Calculated properties

| formula | symmetry | functional | remark | result |
|---|---|---|---|---|
| Se6BrCl2 | Cm | r²SCAN+rVV10 | - | formation energy from the elements -0.13 eV/atom |
| RbPbSb | Imm2 | r²SCAN+rVV10 | - | magnetization M 0.00 Bohr magnetons per atom |
| MnRuCl<sub>6</sub> | C2/c | hybrid DFT (HSE06) | - | Heyd–Scuseria–Ernzerhof (HSE06) energy gap E<sub>g</sub> 0.48 eV |
| CS<sub>3</sub>Cl<sub>4</sub> | P-1 | r²SCAN+D4 | - | formation energy from the elements -0.05 eV/atom |
| KGdPdO3 | C2/m | DFT (r2SCAN) | - | maximum on-site magnetic moment 6.85 μB; saturation magnetization 0.00 T; energetic preference for ferromagnetism over the lowest-lying alternative ordering -2 meV per magnetic atom |
| OsSbTe | P21/c | r²SCAN+rVV10 | - | shear elastic modulus 92 GPa; elastic modulus (E) 225 GPa |
| LiFeO<sub>2</sub> | Pmmn | r²SCAN+U | - | magnetization M 0.00 Bohr magnetons per atom |
| GeH | I2<sub>1</sub>3 | hybrid DFT (HSE06) | - | calculated smallest direct gap 3.77 eV |
| CsMgIrF6 | Imma | DFT (r2SCAN) | - | magnetization M 0.00 Bohr magnetons per atom |
| TaNbCo<sub>2</sub>B<sub>4</sub> | Pmc2<sub>1</sub> | DFT (r2SCAN) | - | average volume per atom 9.4 Å3/atom |
| TiNiAs | P-62m | r²SCAN+rVV10 | - | mass density 7.40 g cm⁻³; energy above the convex hull of competing phases 23 meV per atom; cohesive energy per atom 5.12 eV/atom; density of states at the Fermi level 0.18 per eV per atom |
| Sc<sub>3</sub>Zr<sub>5</sub>Co<sub>4</sub>Si<sub>8</sub> | Pm | DFT (r2SCAN) | the magnetic order is undecided | magnetization M 0.13 Bohr magnetons per atom |